With r2SCAN+rVV10, we obtain for CrMo$_{2}$S$_{2}$Se$_{4}$ (Pc) (at 300 K) (remark: metallic, and in good metals electrons carry most of the heat; the lattice part leaves out scattering by electrons, so may be too high) a phonon thermal conductivity in the a direction inside one 100 nm grain of 0.56 W/m-K, a lattice contribution to the thermal conductivity along b within one grain of size 100 nm of 21 W/m-K and a grain-interior phonon thermal conductivity parallel to c at 100 nm grain size of 21 W/m-K.
Calculations on Cr4V2O9 (P-3c1) (at 300 K) with r2SCAN+U yield a phonon thermal conductivity in the a direction inside one 100 nm grain of 12 W/m-K, a lattice contribution to the thermal conductivity along b within one grain of size 100 nm of 12 W/m-K and a grain-interior phonon thermal conductivity parallel to c at 100 nm grain size of 11 W/m-K.
With r2SCAN, we obtain for Ca$_{2}$O$_{8}$Pt$_{3}$ (C2/m) (at 600 K) a phonon thermal conductivity in the a direction inside one 100 nm grain of 3.4 W/m-K, a lattice contribution to the thermal conductivity along b within one grain of size 100 nm of 6.7 W/m-K and a grain-interior phonon thermal conductivity parallel to c at 100 nm grain size of 7.1 W/m-K.
With r2SCAN, we obtain for AgBiO$_{6}$Sr$_{3}$ (R-3c) (at 300 K) a phonon thermal conductivity in the a direction inside one 100 nm grain of 1.2 W/m-K, a lattice contribution to the thermal conductivity along b within one grain of size 100 nm of 1.2 W/m-K and a grain-interior phonon thermal conductivity parallel to c at 100 nm grain size of 1.7 W/m-K.
Calculations on GaRbS$_{2}$ (C2/c) (at 300 K) with r2SCAN+rVV10 yield a phonon thermal conductivity in the a direction inside one 100 nm grain of 1.1 W/m-K, a lattice contribution to the thermal conductivity along b within one grain of size 100 nm of 1.1 W/m-K and a grain-interior phonon thermal conductivity parallel to c at 100 nm grain size of 0.51 W/m-K.
Calculations on magnesium diselenite (Pbcn) (at 300 K) with r2SCAN yield a phonon thermal conductivity in the a direction inside one 100 nm grain of 2.8 W/m-K, a lattice contribution to the thermal conductivity along b within one grain of size 100 nm of 1.8 W/m-K and a grain-interior phonon thermal conductivity parallel to c at 100 nm grain size of 2.3 W/m-K.
With r2SCAN+rVV10, we obtain for bismuth diselenide (C2/m) (at 600 K) a phonon thermal conductivity in the a direction inside one 100 nm grain of 0.48 W/m-K, a lattice contribution to the thermal conductivity along b within one grain of size 100 nm of 0.97 W/m-K and a grain-interior phonon thermal conductivity parallel to c at 100 nm grain size of 0.56 W/m-K.
With r2SCAN, we obtain for Ag$_{2}$Cr$_{2}$MnS$_{6}$ (C2/m) (at 300 K) a phonon thermal conductivity in the a direction inside one 100 nm grain of 5.9 W/m-K, a lattice contribution to the thermal conductivity along b within one grain of size 100 nm of 5.7 W/m-K and a grain-interior phonon thermal conductivity parallel to c at 100 nm grain size of 3.3 W/m-K.